SbRhF6 (R-3) by GGA-PBEsol -> lowest zone-center optical phonon frequency (negative if imaginary) 108.8 cm⁻¹, average electronic part of the relative permittivity 4.759, zero-frequency electronic refractive index (directional average) 2.181
Cd2Zn3SSe4 (R3m), -4.5% biaxial strain in the (11-20) plane, other dimensions held by PET-OMat-S+D3(BJ) (machine-learned potential) -> lowest zone-center optical phonon frequency (negative if imaginary) 14.07 cm⁻¹
L12 FePt3 (Pm-3m, #221), ε_[110] = +3%, uniaxial by GGA-PBEsol (remark: not the ground state) -> lowest zone-center optical phonon frequency (negative if imaginary) 91.27 cm⁻¹
rhombohedral ordered Cd0.75Mg0.25S0.5Te0.5 (R3m, #160) by GGA-PBEsol -> lowest zone-center optical phonon frequency (negative if imaginary) 23.32 cm⁻¹, lattice thermal conductivity κ⊥ (normal to c) at 300 K 3.572 W/(m·K)